Calculated properties

Crystal & Space group & System & Theory & Remark & Result \\
\hline
RhSi & Pnma & 0.2 at.% excess Rh & r²SCAN + transition-state theory with r²SCAN vibrations & this method missed its lab check on diffusion in compounds; a lower path may exist & activation energy for net-transport (not tracer) diffusion of Rh along the b axis at 300 °C 0.83 eV; base-10 logarithm of the net-transport diffusion coefficient of rhodium along [010], as distinct from its tracer value, in cm²/s at 100 °C -18.4; base-10 logarithm of the net-transport diffusion coefficient of rhodium along [010], as distinct from its tracer value, in cm²/s at 300 °C -14.5; base-10 logarithm of the net-transport diffusion coefficient of rhodium along [010], as distinct from its tracer value, in cm²/s at 400 °C -13.4; D$_{0}$ of Rh for net transport (not tracer), ∥ b 7e-08 cm²/s; activation volume for net-transport (non-tracer) diffusion of Rh along the b axis 0.73 atomic volumes \\
CH$_{3}$C(O)CHO* + O* → CH$_{3}$C(O)CO* + OH* step on the (111) surface of Cu & - & - & r²SCAN+rVV10//rev-vdW-DF2 & not checked against measurements & ΔE of reaction with adsorbates at infinite separation 0.07 eV \\
Al(CH$_{3}$)$_{3}$I* → Al(CH$_{3}$)$_{2}$I* + CH$_{3}$* on Al-terminated Al$_{3}$Ta(110) & - & - & optB88-vdW//rev-vdW-DF2 & the same calculation in rev-vdW-DF2 missed its lab check; only an estimate, as no saddle converged & activation energy (E$_{a}$) relative to the adsorbed reactant state 0.47 eV \\
InGaZnO$_{4}$ (amorphous, 6.9 surface OH per nm²) & - & O atom (bonded to O and Ga of the surface) of adsorbed atomic O, coverage 0.86 per nm² & r²SCAN on r²SCAN+rVV10 geometries & one small patch, and a learned potential made the glass; the surface is metastable, as it has a lower form; a bond of the surface opens & ground-state partial charge on O from Bader analysis -0.64 e \\
gaseous CoCp(C2H4) & - & name: (cyclopentadienyl)(ethylene)cobalt & B2GP-PLYP-D3(BJ)//ωB97X-D3(BJ) & not checked against measurements; spin-contaminated & VIE 7.29 eV; adiabatic ionization energy 6.66 eV; electron affinity (vertical) 0.48 eV; adiabatic electron affinity EA_ad 1.02 eV; negative-ion vertical detachment energy 1.10 eV \\
the gas-phase reaction MeCpH → cyclo[C(CH2)CHCHCHCH] + H2 & - & MeCpH: 1-methylcyclopentadiene & r²SCAN-D4//PBE0-D3(BJ) & not checked against measurements & ΔH_298K of reaction 120.7 kJ mol⁻¹ \\
Dy$_{2}$O$_{3}$ & Ia$\bar{3}$ & Ta$_{i}$ center & DD-RSH-CAM & a lower state may be missing; spin-orbit coupling matters here, and is left out; less sure for a partly filled d or f shell; the host's gap may be too wide; this method missed its lab check & trap level E$_{t}$ − E$_{v}$ (+/2+) 5.29 eV; trap depth E$_{c}$ − E$_{t}$ (+/2+) 1.44 eV; trap level E$_{t}$ − E$_{v}$ (0/+) 5.65 eV; trap depth E$_{c}$ − E$_{t}$ (0/+) 1.09 eV; trap level E$_{t}$ − E$_{v}$ (-/0) 6.10 eV; trap depth E$_{c}$ − E$_{t}$ (-/0) 0.63 eV \\
Ir(CH$_{2}$CHCH$_{2}$)$_{3}$* + H* → Ir(CH$_{2}$CHCH$_{2}$)$_{2}$* + CH$_{3}$CHCH$_{2}$* step on the (111) surface of Ir & - & - & harmonic transition-state theory on rev-vdW-DF2 & this method missed its lab check on barriers; only an estimate, as no saddle converged & log10 k$_{fwd}$ (s⁻¹ per site, unit coverages) at 200 °C 4.8; log10 k$_{fwd}$ (s⁻¹ per site, unit coverages) at 300 °C 6.3; log10 k$_{fwd}$ (s⁻¹ per site, unit coverages) at 400 °C 7.3; log10 of the site-normalized backward rate constant in s⁻¹ at unit coverages, 300 °C -16.8 \\
gas-phase reaction InH2(NHMe) → InH2 + NHMe & - & - & r²SCAN-D4//PBE0-D3(BJ) & not checked against measurements & bond-breaking enthalpy at 298 K 269.0 kJ mol⁻¹ \\
cleavage of the SiCl$_{3}$–SiH$_{3}$ bond in gas-phase Si(SiH$_{3}$)Cl$_{3}$ & - & - & CCSD(T)//ωB97X-D3(BJ) & not checked against measurements & ΔE$_{diss}$(0 K) 3.33 eV \\
clean (0001) surface of ruthenium & - & inhibitor layer of pentanenitrile (bound by BuCN → C5H8N* + ½ H2), 1.57 nm² cell & optB88-vdW//r²SCAN+rVV10 & r2SCAN+rVV10 missed its lab check on layers' densities and losses & maximum coverage before sites run out or added molecules gain over 1.4 eV less than the first 2.5 molecules per nm² \\
TiZrAs & I4/mmm & r2SCAN structure & HSE06 + Boltzmann transport with a constant mean free path & the same calculation in r2SCAN missed its lab check; so anisotropic that a polycrystal's value can lie far from the mean & ordinary Hall coefficient R$_{0}$ at 295 K in a weak field parallel to a (negative for electron-like carriers) 11.3 ×10⁻¹⁰ m³/C; weak-field ordinary Hall constant at 295 K for a c-axis field (positive if hole-like) 3.01 ×10⁻¹⁰ m³/C; ordinary Hall effect (OHE) coefficient averaged over orientations at 295 K (weak field, negative for electrons) 8.52 ×10⁻¹⁰ m³/C \\
single Ru adatom on Co(0001) with In in a quarter of its top layer & - & - & RPBE & the same calculation in r2SCAN+rVV10 missed its lab check on metal adatoms; the adatom is metastable, as it's lower once it enters or rearranges the surface; the added element's arrangement is assumed & E$_{ad}$, free-atom reference (negative for exothermic adsorption) -4.482 eV \\
Gd-doped layered hexagonal AlN (8.33% of cation sites, layers held flat) & - & clamped to the wurtzite phase's (0001) plane at 0% biaxial strain, one quasi-random Al44Gd4N48 cell & DFT-LDA & not checked against measurements & lattice parameter a 3.151 Å; lattice constant c 4.489 Å \\
clean (110) surface of molybdenum & - & Mo(CO)6 adsorbed on a full inhibitor layer of methanethiol (bound by MeSH → CH3S* + ½ H2; 7.8 per nm²), 1.54 nm² cell & r²SCAN+rVV10 & not checked against measurements & E$_{ads}$ of the molecule (negative = bound) -0.46 eV \\
amorphous In-Zn-O with In:Zn = 1:3 & - & O atom (bonded to 2 In and 2 Zn; 2.95 Å from the defect) at interstitial H (charge -1; as a hydroxyl; nearest metals Zn at 2.2 Å, In at 2.4 Å, Zn at 2.5 Å, In at 2.6 Å and Zn at 2.6 Å) & r2SCAN meta-GGA & not checked against measurements; a learned potential made the glass; it may ionize in a larger cell; metals trap two of the electrons, and in HSE06 such forms are almost never as stable as charge +1; includes a lasting rearrangement of the glass; without the cell's charged background, about 0.2 eV higher per unit of positive charge; with the core hole its sign may differ & O 1s binding energy shift without final-state effects, relative to the O average in the defect-free film 0.02 eV; initial-state oxygen 1s core-electron binding energy minus that of the same atom without the defect 0.31 eV \\
gaseous Mo(OAc)3 & - & name: tris(acetato)molybdenum & ωB97M-V without VV10//ωB97X-D3(BJ) & not checked against measurements & orientationally averaged static electronic polarizability 18.5 Å³ \\
Ti_Hf in TiN(111)/o-Hf$_{0.5}$Zr$_{0.5}$O$_{2}$/TiN(111) (O excess of 5.6 nm⁻²) & - & 7.7 Å from the electrode's outer plane at interface 1, in the orthorhombic Hf0.5Zr0.5O2, at a site bonded to 7 O, 6.3×10¹³ per cm² & r2SCAN meta-GGA & one site in one model & Ti–O bond length, the shortest bond of the Ti atom 2.03 Å \\
an adlayer of atomic P on Ni/Si-terminated NiSi(111) & - & 1.16 nm² cell & RPBE//rev-vdW-DF2 & not checked against measurements & adlayer formation energy per adsorbate at 13.8/nm², with gaseous PH$_{3}$ and H$_{2}$ as reference states -0.05 eV; adlayer formation energy per adsorbate at 15.5/nm², with gaseous PH$_{3}$ and H$_{2}$ as reference states 0.14 eV \\
non-crystalline SiC hydrogenated to 42 at.% H (cell formula Si$_{40}$C$_{44}$H$_{60}$) & - & reaction Si-Si + HF → Si-F + H-Si of one molecule with one Si-Si bond, at one 2.48 Å bond picked as typical, with the attacked Si bonded to 3 C and 1 Si, and the leaving Si to 3 C and 1 Si at angles of 99°, 107° and 110° to the bond & transition-state theory on r²SCAN+rVV10 & not checked against measurements; the glass is a bond-switching model; other bonds change too; the highest of 2 saddles; no tunnelling or back reaction & pre-exponential factor including the ZPE term at 25 °C (log10 of the value in s⁻¹) 13.4; log10 of the first-order rate constant in s⁻¹ at 400 °C for a molecule adjacent to the bond -3.8; log10(r/s⁻¹) for the per-bond rate r at 400 °C and an equilibrium gas pressure of 1 bar -7.8; pre-exponential factor including the ZPE term at 400 °C (log10 of the value in s⁻¹) 12.6; log10 of the first-order rate constant in s⁻¹ at 900 °C for a molecule adjacent to the bond 2.9; log10(r/s⁻¹) for the per-bond rate r at 900 °C and an equilibrium gas pressure of 1 bar -2.2 \\
GaPtZr & P$\bar{6}$2m & r2SCAN structure & DFT (PBEsol) & - & ⟨v$_{F}$⟩ 5.41 ×10⁵ m/s \\
a-SiO$_{2}$ with an OH site density of 4.1 sites/nm² & - & bis(ethylbenzene)molybdenum adsorbed on a full inhibitor layer of acetic acid (bound by AcOH + OH* → C2H3O2* + H2O; 3.4 per nm²), less one molecule per cell,, 1.45 nm² cell & r²SCAN+rVV10 & not checked against measurements; a structure isn't fully relaxed; one patch of a glass that a learned potential made; the slab has a lower form & E$_{ads}$ of the molecule (negative = bound) -0.67 eV \\
a-InGaZnO (In:Ga:Zn = 5:1:6) & - & O atom (neighbours Zn at 1.95 Å (which has 4 O), In at 2.04 Å (5 O), In at 2.09 Å (6 O)), defect-free, quenched sample 4, 1 eV broadening, energy scale calibrated to ZnO's measured peak & r²SCAN with a full core hole & not checked against measurements; a learned potential made the glass & O K-edge absorption intensity at the top of peak 1 of 4 (as a cross section) 0.72 Mb; O K-edge absorption cross section at the 2nd of 4 peaks 0.74 Mb; absolute height of the 3rd of 4 oxygen K-edge absorption peaks 0.91 Mb; peak absorption cross section σ$_{peak}$ at the oxygen K edge (4th peak out of 4) 0.31 Mb \\
the gas-phase dissociation Rh(MeCp)(cod) → Rh(cod) + MeCp & - & cod: 1,5-cyclooctadiene & r²SCAN-D4//ωB97X-D3(BJ) & not checked against measurements & ΔE$_{diss}$(0 K) 3.84 eV \\
dimerized Ge(100) slab (2×1 reconstruction, one terminal H per dimer atom) & - & band of the C-H stretch of CH3 bonded to N (the lower in wavenumber of 2 such; 2 modes per cell) at the reacting site after the step Ge-H* + SiMe3(NMe2) → Ge-NMe2* + SiHMe3, 1.3 nm² cell & r²SCAN+rVV10 & the product may have lower forms & lowest harmonic frequency in the band 2897 cm-1; harmonic wavenumber of the highest mode in the band 2929 cm-1; harmonic IR band position for out-of-plane polarization 2929 cm-1; band position (harmonic, electric vector parallel to the surface) 2907 cm-1 \\
monoclinic HfO$_{2}$ & - & (H$_{i}$–Mg$_{Hf}$) defect complex, charge 0, spin 1/2, about C1 symmetry, nucleus: Hf with 7 O at 2.04 to 2.27 Å, 2.1 Å from the atom with the most spin & PBEsol on HSE06 geometries & this charge is never the stable one; the isotropic part lacks core polarization & isotropic component of the ¹⁷⁷Hf hyperfine tensor -13.6 MHz; dipolar ¹⁷⁷Hf hyperfine coupling constant T (A∥ = a$_{iso}$ + 2T) -0.39 MHz \\
gas-phase dissociative electron attachment e⁻ + AlMe2(OH) → AlMe(OH) + CH3⁻ & - & - & B2GP-PLYP-D3(BJ)//ωB97X-D3(BJ) & not checked against measurements & thermodynamic threshold (T = 0 K) 3.49 eV \\
Be-Ti co-doped wurtzite AlN with 25% Be and 25% Ti on the cation sites & - & stress-free, one quasi-random Al24Be12Ti12N48 cell, single domain & r²SCAN+rVV10 & not checked against measurements; linear only in small strains & piezoelectric tensor component e$_{33}$ 2.80 C m⁻²; piezoelectric tensor component e$_{31}$ -0.39 C m⁻²; piezoelectric tensor component e$_{15}$ 0.02 C m⁻²; e31,f -2.07 C m⁻² \\
the gas-phase ion-pair formation e⁻ + Al(SiMe3)Cl2 → Al(SiMe3)Cl⁺ (rearranged) + Cl⁻ + e⁻ & - & - & B2GP-PLYP-D3(BJ)//ωB97X-D3(BJ) & not checked against measurements & thermodynamic threshold (T = 0 K) 7.37 eV \\
Rh$_{3}$HfB & Pm$\bar{3}$m & r2SCAN structure & LAK & its Fermi surface is small, so slight doping could change this greatly; it has a gap, or nearly one, in some functional, so may be no metal & ⟨v$_{F}$⟩ 2.90 ×10⁵ m/s \\
4H-SiC & P63mc & Si on C's site next to a vacancy of C, 4H polytype, charge +1, spin 1/2, on the quasi-cubic site of C and the quasi-cubic site of C, about C1 symmetry, nucleus: Si with 4 Si at 2.16 to 2.21 Å, part of the defect, 3.5 Å from the atom with the most spin & DD-PBE0 on HSE06 geometries & the isotropic part lacks core polarization & isotropic hyperfine constant a(²⁹Si) -3.75 MHz; ²⁹Si anisotropic HFCC A$_{aniso}$ (A∥ = A$_{iso}$ + 2A_aniso) -4.63 MHz \\
pair of neutral Ca and W atoms in vacuum & - & lowest electronic state found, classical scattering by the repulsive part of the potential, by centre-of-mass energy & scalar-relativistic ωB97M-V & not checked against measurements & transport cross section at 100 eV 4.22 Å²; transport cross section at 300 eV 2.64 Å²; transport cross section at 1000 eV 1.45 Å²; transport cross section at 3000 eV 0.762 Å² \\